DFT results

Q: What does r²SCAN give for an N vacancy near the interface of Si3N4 on the polar faces of GaN (3.7 Å into the amorphous Si3N4 from interface 1, the Ga face, (0001), of GaN against Si3N4, at a site bonded to 3 Si, Fermi level at the VBM of GaN, against N2 molecules) (remark: one site in one model; the defect moves or rebonds away from this site; includes a wider rearrangement of the stack; not converged with the cell's size; not checked against measurements)?
A: The ΔHf (q = 0) is 1.04 eV.